DFT results

At the WC level, a Hg-for-Al substitution (site 3 of 8) in Al8MoTaTi2 [Pmm2, No. 25] (substituted fraction x = 1/16) shows a N(E) within ~0.4 eV of E_F of 0.534 states/eV per atom. According to r2SCAN meta-GGA, cubic FeBaO3 [Pm-3m, No. 221] (remark: doubtful) has an electron spin polarization in an energy window around E_F of 32.26 %. According to MACE-MPA-0 (machine-learned potential), a neutral Cu vacancy (next to 4 Al, 4 Co and 4 Cu) in CoCu4Al2 [I4mm] (35-atom cell, from the pure elements) has a formation enthalpy of 0.8 eV. According to r2SCAN meta-GGA, the (10-10) GaMg2 surface [P-62m, No. 189] (film thickness 13.4 Å) has an E_vac − E_F of 3.9 eV. At the MEAM (force field) level, the (311) L12 Ni3Pt surface (film thickness 4.3 Å) shows a surface formation energy of 2.2 J/m². According to HSE06 hybrid DFT, neutral Cu on the Ga site in SnGaCuSe4 [I-4, No. 82] (relative to the pure elements, supercell of 35 atoms) (remark: doubtful: it includes the strain energy of another functional's geometry) has a formation enthalpy of 2.7 eV. According to MS0, the (010) Hg2MgSeTe2 surface [Cm, No. 8] (film thickness 6.8 Å) (remark: doubtful: it includes the strain energy of another functional's geometry) has a surface formation energy of 0.2 J/m². According to r2SCAN+rVV10, an Au-for-Pt substitution in CuPtZr4 [P4/mmm, No. 123] (substituted fraction x = 1/4) has an energy of substitution of 1.0 eV. According to DFT (PBEsol), an Au-for-P substitution in Ag3PSe4 [Pmn21, No. 31] (substituted fraction x = 1/4) has an energy of substitution of 1.6 eV. At the r2SCAN+SOC level, YPt2Al3 [P6/mmm] shows a N(E) within ~0.4 eV of E_F of 0.366 states/eV per atom. At the HISS level, the (110) surface of Sc3Se [I-4] (7.8 Å film) shows a theoretical E_g of 0.0 eV. According to SCAN+rVV10, a Li-for-Ti substitution in tetragonal lead(II) titanate (substituted fraction x = 1/6) (remark: doubtful: it includes the strain energy of another functional's geometry) has an energy of substitution of 8.6 eV. At the HSE12 level, AlInPd4La2 [P-3m1, No. 164] shows a N(E) within ~0.4 eV of E_F of 0.356 states/eV per atom. According to HSE06 hybrid DFT, Cu2SiS3 [Cmc21, No. 36] has a theoretical widest DOS gap near the Fermi level E_F of 2.497 eV and a theoretical HOMO-LUMO gap of 2.497 eV. When Cu2SiS3 (phase not stated) is measured, the band gap is 2.56 eV. According to r2SCAN+D3(BJ), a sheet of AsP [P21/m] (1 layer) has a heat of formation of 0.2 eV per atom. According to DFT-LDA, YLiI4 [P2/m, No. 10] has a theoretical E_g of 1.8 eV. At the WC level, the (001) surface of ZrF4 [P21/c] (7.7 Å film) shows a theoretical smallest direct gap of 4.904 eV. According to MS-B86bl, a (11-20)-cut slab of Ir2YO6 (≈10-Å-thick layer, indices in the ordered crystal's lattice basis) (remark: not the ground state) has a N(E) within ~0.2 eV of E_F of 0.418 states/eV per atom, an electron spin polarization in an energy window around E_F of 17.06 % and a maximum site-projected spin moment of 0.130 μ_B. According to rigid-ion Morse (force field), ZrSi2O6 [C2/c, No. 15] (remark: without LO-TO splitting) has a top zone-centre optical mode of 1032 cm-1. According to sX-LDA, WSTe [Pm, No. 6] has a theoretical smallest direct gap of 1.296 eV and a harmonic mean of the directional hole effective masses of 1.373 m_0. At the OFR2 level, a neutral O interstitial in LuH3 [P-3c1] (24-atom cell) shows a theoretical widest DOS gap near the Fermi level E_F of 1.035 eV and a theoretical HOMO-LUMO gap of 1.035 eV. At the HSE06 hybrid DFT level, the (110) ZnAu2Y3 surface [P4/mmm, No. 123] (film thickness 5.0 Å) shows a theoretical E_g of 0.0 eV. At the MACE-MPA-0 (machine-learned potential) level, Ga2In2Sr3BaO10 [P1, No. 1] shows a v_t (polycrystal) of 2.880 km s⁻¹ and a Debye temperature Θ_D from the average sound velocity of 383.6 K. According to r2SCAN meta-GGA, a neutral Ni vacancy (4-fold site) in Zr2PtNi3Si4 [P-4m2] (40-atom cell) has an average nearest-neighbor outward relaxation at the defect site of -0.124 Å and a greatest distance moved by any host atom of 0.125 Å.